Calculations on Sr12Mn6O23 (No. 2) with r²SCAN+U+rVV10 yield an average volume per atom of 13.1 A^3/atom.

With DFT-r2SCAN, we obtain for the (112) surface of Fe8Co2Si (C2/m) a specific surface energy of 2.40 J m-2.

Calculations on BaZnF4 (Cmc21) with r²SCAN+U ΔSCF, scaled to measurement yield an estimated position of the lowest-energy 4f–5d absorption of trivalent cerium of 4.72 eV.

With r²SCAN+rVV10, we obtain for the (11-26) surface of CdAl4As4Se (R3m) a specific surface energy of 0.99 J m-2.

With DFT-r2SCAN, we obtain for a neutral missing Mg atom (VMg) in antifluorite dimagnesium germanide (No. 225) (in the magnesium-rich limit) a formation energy of 1.60 eV.

With DFT-r2SCAN, we obtain for NaNb2O4 (Pbcm) an E_form of -2.56 eV/atom.

With DFT-r2SCAN, we obtain for the (010) surface plane of tristrontium tungstate (Sr3WO6) (No. 14) (remark: perhaps lowered by a distortion) a specific surface energy of 0.98 J m-2.

Calculations on ZnSnBiAs (No. 9) with r²SCAN+rVV10 yield a bulk modulus K of 51 GPa.

Calculations on the Fe3Ga4Si(10-1) surface (No. 2) with DFT-r2SCAN yield a work function φ of 4.40 eV.

With r²SCAN+rVV10, we obtain for Ba4Cu (No. 12) an E_form of 0.02 eV/atom.

Calculations on Mg17Al11Sn (No. 8) with DFT-r2SCAN yield a bulk modulus K of 53 GPa.

With r²SCAN+rVV10, we obtain for CuHg2AlTe4 (Pmn21) an effective mass of electrons of 0.07 mₑ.

With the study of a defect (r²SCAN, against HSE06's band edges), we obtain for interstitial Br in Cu2BeSnSe4 (I-4) a defect formation energy E_f (EF at midgap, most favorable chemical potentials) of 3.38 eV and an interstitial formation energy at mid-gap (elemental reference) of 2.30 eV.

With r²SCAN+rVV10, we obtain for β-HgS (F-43m) a ρ_calc of 7.54 g/cm³, an energy above the convex hull of competing phases of 42 meV per atom and an atomization energy per atom of 2.11 eV/atom. As measured, it has a density of 7730 kg/m³ (β, 298 K) and a cohesive energy of 95 kcal/mol, or 2.06 eV per atom (four-coordinate structure).

Calculations on Ag8InGa7O16 (C2/m) with r²SCANh yield a theoretical SOC-corrected band gap of 1.78 eV, a ρ_calc of 7.32 g/cm³ and an energy above the convex hull of competing phases of 10 meV per atom.

With r²SCAN+U, we obtain for CeAgP4O12 (No. 14) a theoretical energy band gap of 2.03 eV.

With DFT-r2SCAN, we obtain for a neutral missing O atom (VO) in Ra2NiScPO3 (No. 129) (in the oxygen-rich limit) a formation energy of 6.08 eV.

Calculations on an As atom occupying a Se lattice site (AsSe) in Cd2Zn2TeSe3 (No. 5) with r²SCAN+rVV10, against HSE06's band edges yield a depth ΔE of the deepest defect level from the closer of Ec and Ev of 0.34 eV, a donor depth below Ec of 1.44 eV, an EA − EV of 0.34 eV, a classical carrier capture barrier ΔEb of 2.67 eV and a peak position of the acceptor luminescence band of 1.31 eV.

With the study of a defect (r²SCAN+rVV10, against HSE06's band edges), we obtain for Bi on Te's site in SnGeTe2 (Pm) a defect formation energy E_f (EF at midgap, most favorable chemical potentials) of 1.01 eV and a defect formation energy E_f (most stable site, EF at mid-gap, growth conditions favoring the defect) of 1.01 eV.

With r²SCAN+rVV10, we obtain for the A15 V3Ir(110) surface a work function φ of 4.23 eV.

With r²SCAN+rVV10, we obtain for NaVO2F2 (P21) a net magnetization of 0.00 μB per atom.

With DFT-r2SCAN, we obtain for the MgCdTe2(112) surface (No. 115) (remark: on (112), C next to Cd, H to Cd and Te) a CH4 dissociation barrier relative to the adsorbed molecule at the r2SCAN level of 2.45 eV, an activation barrier Ea for dissociative adsorption of CH4(g) calculated with the r2SCAN functional of 2.305 eV and a r2SCAN saddle-point energy for CH4 dissociation of 2.31 eV.

Calculations on ZnAlAsS (No. 160) with r²SCAN, without spin-orbit coupling, over all directions yield an effective mass of electrons of 0.21 mₑ.

With DFT-HSE06, we obtain for AgTaWO6 (No. 46) a theoretical Eg^dir of 4.21 eV.